r2SCAN gives CuAu2Zn4 (space group R-3m) a spectral reflectance R(λ) at 450 nm of 53 %, a spectral reflectance R(λ) at 550 nm of 86 %, a spectral reflectance R(λ) at 633 nm of 88 % and a spectral reflectance R(λ) at 650 nm of 88 %. r²SCAN+rVV10 predicts that tetragonal Br4 F1 Fr5 (space group I4) has an average atomic basin volume of francium from Bader analysis of 45.1 Å³, an average atomic basin volume of bromine from Bader analysis of 47.5 Å³ and an average atomic basin volume of fluorine from Bader analysis of 21.1 Å³.